According to r2SCAN, hexagonal Sc$_{3}$Pd$_{2}$AlGa$_{3}$ (P$\bar{6}$, #174) has a density of 6.171 g/cm³, a mean distance to the nearest neighbour of 2.672 Å, a mean distance from Ga to its 4 nearest neighbours of 2.646 Å and a mean distance from Al to its 4 nearest neighbours of 2.711 Å.
At the r2SCAN level, monoclinic ordered Sr$_{0.25}$Ca$_{0.75}$ZrO$_{3}$ (Pm, #6) shows a density of 4.806 g/cm³, a mean distance to the nearest neighbour of 2.155 Å, a lattice constant a of 5.643 Å, a lattice constant b of 8.074 Å, a lattice constant c of 5.799 Å and a β of the conventional cell of 90.09 °.